Calculated properties

Compound & Space group & System & Theory & Remark & Result \\
\hline
gaseous Si(vinyl)4 & - & name: tetravinylsilane & ωB97M-V//ωB97X-D3(BJ) & not checked against measurements & vertical IP 9.65 eV; IE_ad (rearranged cation structure) 7.55 eV \\
Si(CH3)3(OH)* → Si(CH3)2(OH)* + CH3* on Mo(110) & - & - & r2SCAN+rVV10//rev-vdW-DF2 & not checked against measurements & energy of reaction with all species adsorbed separately -1.10 eV \\
gas-phase electron-impact dissociative ionization SO2Br2 + e⁻ → O⁺ + SOBr2 + 2e⁻ & - & - & CCSD(T)//ωB97X-D3(BJ) & not checked against measurements & thermochemical reaction threshold ΔE(0 K) 17.43 eV \\
C_Mo defect 2.4 Å beneath the Si-terminated (110) surface of Mo3Si & - & - & r2SCAN+rVV10 on rescaled rev-vdW-DF2 geometries & the same calculation in rev-vdW-DF2 missed its lab check on pure metals; a host atom moved far off its site & substitution energy of C for Mo (C referenced to gas-phase CH4 minus 2 H2, Mo to solid Mo) 4.37 eV; energy of segregation from the corresponding site 4.1 Å deep to this site (negative if favorable) -0.16 eV \\
gas-phase dissociative ionization e⁻ + InCl3(NMe3) → InCl2(NMe3)⁺ + Cl + 2 e⁻ & - & - & PBE0-D3(BJ)//ωB97X-D3(BJ) & not checked against measurements & thermochemical reaction threshold ΔE(0 K) 10.72 eV \\
gaseous OSiMe3 & - & name: trimethylsiloxyl radical & PBE0-D3(BJ)//ωB97X-D3(BJ) & this method's mean absolute error is over its lab check's limit & EA (adiabatic) 2.74 eV \\
the gas-phase dissociation RuF(CO)3 → RuF(CO)2 + CO & - & - & r2SCAN-D4//ωB97X-D3(BJ) & not checked against measurements & BDE at 0 K 1.17 eV \\
Sn substituting for In, with H added, near the a-HfO2/a-In2O3 interface & - & 3.0 Å deep in a-In2O3, measured from interface 1 & r²SCAN & one site in one model; not checked against measurements & binding energy of H relative to a free H atom (positive if bound), Fermi level at midgap of amorphous In2O3 4.30 eV; energy released on binding a free H atom, with the Fermi level at the conduction-band minimum of amorphous In2O3 3.74 eV \\
gaseous W(OMe)⁺ & - & quintet, cation of: methoxotungsten & ωB97M-V//ωB97X-D3(BJ) & - & Eel(S = 1) − Eel(S = 2) 0.27 eV \\
hydroxylated monoclinic HfO2(-111), with 2.3 terminal OH and 2.3 bridging OH per nm² & - & surface Hf atom (bonded to 6 O, and to Br of the adsorbate; 1.6 Å below the adsorbate-free surface's top heavy atom; one of 3 alike) beside intact adsorbed HfBr4, coverage 0.76 per nm² & r2SCAN+rVV10 & at best metastable, as a reacted form is lower; a bond of the surface opens & shortest Hf–O bond length 2.05 Å; length of the longest hafnium–oxygen bond 2.27 Å; Hf–Br bond length to the adsorbate 2.74 Å \\
cubic ZrCu2Cd & Fm-3m, #225 & - & r²SCAN & - & lattice parameter along the a axis 6.352 Å \\
diamond (C) & - & diffusion of interstitial Al, path: the lowest for long-range travel, charge +3 & HSE & - & migration barrier 2.06 eV \\